Computed values

crystal & space group & system & functional & remark & formation energy E_f [eV] \\
\hline
Ag-Cu compound Ag₇Cu₂ & C2/m & neutral Ag vacancy defect (site 2 of 4), Cu-rich environment, 36 atoms per supercell & DFT-HSE06 & doubtful: it includes the strain energy of another functional's geometry & 0.83 \\